Crystal	Symmetry	Method	Result
CoNaCs2O4	P21/m, No. 11	r2SCAN+U shifted to the HSE06 gap	index of refraction along b at a wavelength of 589 nm 1.98; real part of the refractive index at 589 nm with the electric field 24° off the a axis 2.00; n (λ = 589 nm, E at 27° to c) 2.06
BiBrCl4	C2/c	r2SCAN shifted to the HSE06 gap + spin-orbit coupling	index of refraction along b at a wavelength of 589 nm 2.00; real part of the refractive index at 589 nm with the electric field 43° off the a axis 2.00; n (λ = 589 nm, E at 46° to c) 2.56
C2H3KS3	P21/c, No. 14	r2SCAN+rVV10 shifted to the HSE06 gap	n (λ = 589 nm, E at 9° to c) 1.83; index of refraction along b at a wavelength of 589 nm 1.93; refractive index at 589 nm nearly parallel to a* 2.16
SnLiCsBr6	P312, No. 149	r2SCAN+rVV10 shifted to the HSE06 gap	real part of the refractive index at 589 nm with the electric field perpendicular to c 1.87; index of refraction for c-polarized light (589 nm) 1.83
Co6OF11	Cm, No. 8	r2SCAN+U shifted to the HSE06 gap	index of refraction along b at a wavelength of 589 nm 1.59; real part of the refractive index at 589 nm with the electric field 47° off the a axis 1.66; n (λ = 589 nm, E at 27° to c) 1.95
Sr2CuO2Br	R-3m	r2SCAN shifted to the HSE06 gap	real part of the refractive index at 589 nm with the electric field perpendicular to c 1.91; index of refraction for c-polarized light (589 nm) 1.84
Ga2AuLiTe4	I-4, No. 82	r2SCAN+rVV10 shifted to the HSE06 gap	real part of the refractive index at 589 nm with the electric field perpendicular to c 3.73; index of refraction for c-polarized light (589 nm) 3.72
KFeRhCl6	P312	r2SCAN+U+rVV10 shifted to the HSE06 gap	real part of the refractive index at 589 nm with the electric field perpendicular to c 2.02; index of refraction for c-polarized light (589 nm) 1.93
LaAs5	P21/m, No. 11	r2SCAN shifted to the HSE06 gap	n (λ = 589 nm, E at 47° to c) 3.58; index of refraction along b at a wavelength of 589 nm 4.05; real part of the refractive index at 589 nm with the electric field 32° off the a axis 4.55
RbCaPS4	P21/m	r2SCAN+rVV10 shifted to the HSE06 gap	n (λ = 589 nm, E at 37° to c) 2.09; index of refraction along b at a wavelength of 589 nm 2.12; real part of the refractive index at 589 nm with the electric field 19° off the a axis 2.15
BaSbTe3	P212121	r2SCAN+rVV10 shifted to the HSE06 gap	refractive index at 589 nm for light polarized along a 3.73; index of refraction along b at a wavelength of 589 nm 4.14; index of refraction for c-polarized light (589 nm) 3.86
Mn8Bi3LaO20	Pm, No. 6	r2SCAN+U shifted to the HSE06 gap	real part of the refractive index at 589 nm with the electric field 3° off the a axis 2.51; refractive index (589 nm, nearly ⊥ ab plane) 2.66; index of refraction along b at a wavelength of 589 nm 2.69
RuTlCsCl6	P312, No. 149	r2SCAN+rVV10 shifted to the HSE06 gap	real part of the refractive index at 589 nm with the electric field perpendicular to c 0.09; index of refraction for c-polarized light (589 nm) 1.91
KNaRhF6	P312	r2SCAN shifted to the HSE06 gap	real part of the refractive index at 589 nm with the electric field perpendicular to c 1.55; index of refraction for c-polarized light (589 nm) 1.51
TlBSe3	Cc, No. 9	r2SCAN shifted to the HSE06 gap	real part of the refractive index at 589 nm with the electric field 13° off the a axis 2.83; index of refraction along b at a wavelength of 589 nm 2.97; n (λ = 589 nm, E at 14° to c) 3.26
VNa5O5	Pbcm, No. 57	r2SCAN shifted to the HSE06 gap	refractive index at 589 nm for light polarized along a 1.77; index of refraction along b at a wavelength of 589 nm 1.79; index of refraction for c-polarized light (589 nm) 1.78